## TaSn3S4Se4 in P2/m, neutral S vacancy (next to 3 Sn), 24-atom cell, from the pure elements
rVV10 results
formation enthalpy: 1.55 eV

## In2Ga2SeTe3 in P3m1, neutral Te vacancy (V_{Te}) (site 1 of 3), supercell of 32 atoms
HSE06+D3(BJ) results
computed largest spacing between adjacent energy levels near the Fermi level: 0.433 eV
computed occupied-unoccupied gap: 0.433 eV